{"compound": "orthorhombic (Pca2_1) Hf₀.₅Zr₀.₅O₂(001) ferroelectric capacitor with Ta-terminated TaN(111) electrodes at zero bias", "system": "8 cation planes thick, ordered alloy, rock-salt TaN strained to fit the film, abrupt single-domain model, polarization counted from cubic fluorite, at the interface that the polarization points away from", "method": "r2SCAN+rVV10", "remark": "not checked against measurements; an electrode reconstructed", "areal density of Zr(film)–Ta(electrode) contacts [per nm²]": 13.9, "minimum Zr(film)–Ta(electrode) interatomic distance d_min [Å]": 2.99, "average Zr(film)–Ta(electrode) bond length [Å]": 3.49}